r²SCAN predicts that Lu₂Se₃ (R3̄) (on the lattice of Sc2Se3) has an average electron effective mass of 0.49 mₑ.
SevenNet-l3i5 (machine-learned potential) predicts that Co₂La₂Mg (Cmmm) (+2.4% uniaxial strain along [001], other dimensions held) has an E_strained − E_unstrained of 2.810 meV/atom and a longitudinal stress in uniaxial tension (+) or compression (−) of 1.581 GPa.
rev-vdW-DF2 predicts that PdHF₆ (C2/m) has a formation enthalpy of -1.15 eV atom⁻¹.
SevenNet-0+D3(BJ) (machine-learned potential) predicts that TaSr₃N₃ (Cmcm) has a lowest Γ-point phonon frequency excluding acoustic modes (imaginary reported as negative) of 24.89 cm-1.
GGA-PBEsol gives Ni₄PtRu₂Mn (P4/mmm) (on the lattice of MnFe2PtNi4) a near-Fermi-level density of states (DOS, window half-width ≈ 0.2 eV) of 1.410 states/eV per atom, a degree of spin polarisation around E_F of 14.38 %, a largest local spin magnetic moment μ_spin of 2.280 μ_B, a MCA energy (positive for easy-axis anisotropy) of 0.123 meV/atom, a uniaxial magnetocrystalline anisotropy constant K_u (positive for easy axis) of 1.726 MJ/m³ and an orbital magnetic moment μ_L of the most magnetic species of 0.034 μ_B.
LDA predicts that PdRu₃Sc₄ (I4/mmm) has a near-Fermi-level density of states (DOS, window half-width ≈ 0.4 eV) of 0.612 states/eV per atom.
r²SCAN+D3(BJ) predicts that C₁₈H₁₀F₂N₂Te₄ (P1̄) has a volume per atom of 12.5 Å3/atom.
rVV10 gives C₁₀H₁₀Cl₂CdN₆O₂ (P1̄) (+2.4% biaxial strain in the (001) plane) (remark: doubtful) an average electron effective mass of 3.84 mₑ.
r²SCAN predicts that BaSrRhSi (R3m) has a formation enthalpy of -0.57 eV atom⁻¹.
MACE-MPA-0 (machine-learned potential) gives SnTi₇ (I4/mmm) (on the lattice of V7Sn) a B_0 of 229 GPa.
HISS gives Co₄IrTa (F4̄3m) (-0.75% biaxial strain in the (001) plane) (remark: doubtful: the cells may be in different spin or electronic states, so their differences needn't come from the stated change) a near-Fermi-level density of states (DOS, window half-width ≈ 0.2 eV) of 0.330 states/eV per atom, a degree of spin polarisation around E_F of -73.14 % and a largest local spin magnetic moment μ_spin of 2.093 μ_B.
GGA-PBEsol gives Ga₅InFe₂Sc₈ (I4/mmm) a formation enthalpy of -0.52 eV atom⁻¹.
rev-vdW-DF2 predicts that HfIn₂Br₅I (I4mm) has a strong-absorption edge at α = 10 × 10⁴ cm⁻¹ of 2.791 eV, an optical reflectivity at a wavelength of 589 nm of 21.09 %, a refractive index at 589 nm of 2.698, an extinction coefficient κ (λ = 589 nm) of 0.000, a refractive index at 193 nm of 1.476 and an extinction coefficient κ (λ = 193 nm) of 1.271.
MGGAC predicts that MnP-type VS (-1.6% biaxial strain in the (010) plane) has a near-Fermi-level density of states (DOS, window half-width ≈ 0.2 eV) of 0.839 states/eV per atom.
HSE06 predicts that Al₈C₂S₇O (Cm) has a computed lowest direct bandgap of 3.157 eV.
HSE06 gives Cu₅La (F4̄3m) a formation enthalpy of -0.12 eV atom⁻¹. Experiment gives Cu5La (P6/mmm) a formation enthalpy of -75.7 kJ/mol (298 K).
r²SCAN gives In₃Al₃P₂N₃Sb (Pmm2) (+0.5% biaxial strain in the (100) plane) a volume per atom of 18.4 Å3/atom.
r²SCAN predicts that ScTiO₃ (Pm3̄m) has a density ρ of 4.206 g/cm³, a mean NN distance of 2.066 Å, a unit-cell parameter a of 3.817 Å and a mean bond length between the Sc site and its 12 nearest neighbours of 2.699 Å.
PBEsol0 predicts that ZnBe₄Te₅ (I4̄m2) has a computed lowest direct bandgap of 3.267 eV and a median optical excitation energy of 6.525 eV.
rSCAN predicts that IrHfSi (Pnma) has a near-Fermi-level density of states (DOS, window half-width ≈ 0.4 eV) of 0.482 states/eV per atom.
MS1 gives SnC₂N₂Se₂ (P1̄) (at 2 GPa) (remark: doubtful) a harmonic mean of the directional hole effective masses of 0.528 mₑ.
HSE06 gives PtCoAs (P4/nmm) a computed E_g of 0.00 eV.
HISS gives V₃Se (I4̄2m) a near-Fermi-level density of states (DOS, window half-width ≈ 0.4 eV) of 0.482 states/eV per atom.
HSE06+BSE predicts that Be₂F₃I (Cm) has a binding energy of the lowest zero-momentum exciton of 1.512 eV, an E_opt (first bright exciton) of 4.763 eV and a refractive index at 589 nm including excitonic effects of 1.645.
r²SCAN predicts that MoNb₁₀ (C2/m) (at 4 GPa) has a computed E_g of 0.00 eV.
HISS predicts that Co₂WNb₂Ti (I4mm) (+3% biaxial strain in the (001) plane) has a volume per atom of 15.3 Å3/atom.
TASK gives ilmenite AgSbO₃ (remark: doubtful) a harmonic mean of the directional hole effective masses of 1.991 mₑ.
mTASK gives A15 Nb a computed E_g of 0.00 eV. In the lab, Nb (phase not stated) shows a band gap of 0 eV (a metal, no gap).
TPSS predicts that Al₃Ag₄MgCa₂ (P4̄m2) has a computed E_g of 0.00 eV.
GGA-PBEsol predicts that Sc₂CoO (R3̄m) (-1% uniaxial strain along [0001]) has a near-Fermi-level density of states (DOS, window half-width ≈ 0.2 eV) of 0.669 states/eV per atom, a mean carrier speed at the Fermi energy of 3.208 10⁵ m/s, an E_strained − E_unstrained of 0.714 meV/atom and a longitudinal stress in uniaxial tension (+) or compression (−) of -2.087 GPa.
GW (G₀W₀@r²SCAN) gives PdSiS (Pca2₁) a computed E_g of 1.06 eV.
GGA-PBEsol gives AcRuCoO6 (P-31m) (remark: doubtful) a formation enthalpy of -1.74 eV atom⁻¹.